We ran HSE06@PBE on a (11-20) film of AlN (about 11 Å thick, with In for the outermost Al) and found that its ionization energy is 5.88 eV.
When V_Zn^{0} in Zn2Ga3AlO8 (No. 166) (supercell of 28 atoms) is calculated with PBEsol, the mean outward shift of the defect site's first shell of neighbours is 0.085 Å and the largest shift of a host atom is 0.095 Å.
When a two-dimensional structure of HfSnS2Se2 (No. 6) (2L) is calculated with optB88-vdW (remark: doubtful), the work function is 6.24 eV.
When a neutral Cd vacancy in CdZnTe2 (R3m) (28-atom cell) is calculated with PBE+D3(BJ) (remark: doubtful: the moment doesn't fit the electron count, so bands are partly filled on this k-mesh), the net spin moment of the cell is 0.530 μB and the largest spin moment on one atom is 0.111 μB.
We ran vdW-DF-C09 on Sb_Se in ordered Cd0.75Zn0.25Se (No. 215) (sublattice concentration 1/16) (remark: doubtful: it includes the strain energy of another functional's geometry) and found that its substitution energy is 2.39 eV.
We ran PBEsol on TiNbRu4Al2 (11-20) (No. 166) (6.4 Å slab) and found that its surface energy is 2.73 J/m².
When a neutral S-on-Se antisite (site 3 of 3) in Ta2Se3S (P3m1) (24-atom cell) is calculated with PBE+D3(BJ), the mean outward shift of the defect site's first shell of neighbours is -0.031 Å and the largest shift of a host atom is 0.034 Å.
When Ta2WMo (Immm) is calculated with SevenNet-0 (machine-learned potential), the volume is 17.0 Å³ per atom.